Calculated properties

Calculations on the reaction [C8H17O3P]H* + MoCl5 → [C8H17O3P]MoCl4* + HCl at a full inhibitor layer of octylphosphonic acid (bound by OctPO3H2 → PC8H18O3* + ½ H2; 5.0 per nm²), less one molecule per cell, on bare TiN(100) (1.78 nm² cell, gas at 10 Pa) with transition-state theory on optB88-vdW//r2SCAN+rVV10 (remark: not checked against measurements; an unconfirmed saddle; each molecule is taken to wait as the bound ion; with estimated vibrations) yield a common logarithm of the rate coefficient for the reverse process (per second) at 400 °C of 7.3 and a base-10 logarithm of the reactive sticking coefficient, 400 °C of -7.7.
With r2SCAN+rVV10, we obtain for the reaction Hf(NMe2)4 → HfC8H24N4(H)* (in which the surface's O-H bond parts, with what it took from the surface in brackets; Hf(NMe2)4 = tetrakis(dimethylamido)hafnium) at a full inhibitor layer of HCOOH (bound by HCOOH + OH* → CHO2* + H2O; 6.7 per nm²), less one molecule per cell, on non-crystalline HfO2 with 6.7 surface OH groups per square nanometer (cell footprint 1.19 nm²) (remark: an unconfirmed saddle; one patch of a glass that a learned potential made) a TS bond length of the reacting N–H pair of 1.58 angstrom and a TS bond length of the reacting O–H pair of 1.07 angstrom.
Calculations on tetrakis(dimethylamido)hafnium adsorbed on a full inhibitor layer of phenol (bound by phenol → C6H5O* + ½ H2; 2.7 per nm²), less one molecule per cell, on bare W(110) (1.48 nm² cell) with rev-vdW-DF2//r2SCAN+rVV10 (remark: not checked against measurements; its electronic state is in doubt) yield an E_ads of the molecule (negative = bound) of -0.87 eV.
With optB88-vdW//r2SCAN+rVV10, we obtain for the reaction CCTBA → C12H9Co2O6* + H* (by C-H scission; CCTBA = dicobalt hexacarbonyl tert-butylacetylene) at a full inhibitor layer of butanethiol (bound by BuSH → C4H9S* + ½ H2; 5.7 per nm²), less one molecule per cell, on pristine Ru(0001) (cell footprint 1.57 nm²) (remark: not checked against measurements) an energy of the adsorbed products relative to the separated reactants of 1.44 eV.
Calculations on bis(ethylcyclopentadienyl)ruthenium adsorbed on a full inhibitor layer of aniline (bound by aniline → C6H6N* + ½ H2; 3.9 per nm²) on bare Cu(100) (1.01 nm² cell) with r2SCAN+rVV10 (remark: crowded by its periodic images) yield a minimum H(molecule)–C(inhibitor) distance of 2.62 angstrom, a vertical position of the precursor's Ru atom relative to the topmost non-hydrogen atom of the unperturbed layer, positive above of 1.9 angstrom and a total Bader charge of the adsorbed molecule of -0.01 e.
Calculations on the reaction [C6H5O]* + Ru(EtCp)2 → EtCp* + [C6H5O]Ru(EtCp) (Ru(EtCp)2 = bis(ethylcyclopentadienyl)ruthenium) at a full inhibitor layer of phenol (bound by phenol + OH* → C6H5O* + H2O; 4.1 per nm²), less one molecule per cell, on non-crystalline SiO2 with 4.1 surface OH groups per square nanometer (surface cell area 1.45 nm², p = 10 Pa) with transition-state theory on optB88-vdW//r2SCAN+rVV10 (remark: not checked against measurements; from a constrained structure, not a true saddle; one patch of a glass that a learned potential made; the slab has a lower form; with estimated vibrations) yield an Arrhenius activation energy for reaction from the adsorbed state (250 °C) of 4.55 eV, a decadic logarithm of the rate coefficient in s⁻¹ for reaction out of the adsorbed state at 250 °C of -32.7 and a base-10 logarithm of the reactive sticking coefficient, 250 °C of -41.1.